DFT results

Q: What does DFT (r2SCAN) give for the (31-3) surface of Fe2Co13 [C2/m]?
A: The surface energy is 2.5 J/m².

Q: What does DFT (r2SCAN) give for Y₂Ni₁₂Sb₇ (213̄1) [P6̄] (without spin polarization) (remark: perhaps lowered by a distortion)?
A: The surface energy is 0.9 J/m².

Q: What does DFT (r2SCAN) give for La₄Bi₂Te (112) [I4̄2d]?
A: The surface energy is 0.8 J/m².

Q: What does DFT (r2SCAN) give for HfNbSn (001) [I4/mmm]?
A: The surface energy is 1.2 J/m².

Q: What does DFT (r2SCAN) give for Sc₃HgO (100) [Pm3̄m]?
A: The surface energy is 1.4 J/m².

Task: estimate the DFT (r2SCAN) result for the (110) surface of Zr6CN2 [C2/m].
Answer: surface energy 2.0 J/m²

Task: estimate the DFT (r2SCAN) result for the (010) surface of petedunnite (CaZnSi2O6) [C2/c].
Answer: surface energy 0.9 J/m²

Task: estimate the r²SCAN+rVV10 result for MnAlCl₆ (011) [C2].
Answer: surface energy 0.2 J/m²

Task: estimate the DFT (r2SCAN) result for ordered Ge₀.₁₈₇₅Si₀.₈₁₂₅ (101) [P1] (remark: may be polar).
Answer: surface energy 1.6 J/m²

Task: estimate the DFT (r2SCAN) result for ordered Mg₀.₅Cd₀.₅Br₂ (100) [I4̄].
Answer: surface energy 0.1 J/m²

Q: What does DFT (r2SCAN) give for Mg₄Al₆O₁₂Te (111) [I4̄3m] (remark: may be polar)?
A: The surface energy is 1.8 J/m².

Q: What does r²SCAN+rVV10 give for ordered MgPbAs₁.₅P₀.₅ (201̄) [C2]?
A: The surface energy is 0.7 J/m².